compound; system; method; remark; calculated electronic gap of the thin slab model at the TS geometry, counting surface states [eV]
Si(110), with one H on each top Si atom; etch step (*Si)(*SiH)2SiH + H2O(g) + H2O(g) → (*SiH)2SiH(OH) + *SiH + H2O(g) (H2O breaking the Si-Si back bond, with a second H2O as the proton's relay), 1.25 nm² cell; HSE06-D3(BJ)//r2SCAN+rVV10; "its k-points omit Γ, so the gap may be too wide; the saddle covers only a later part of the step"; 2.22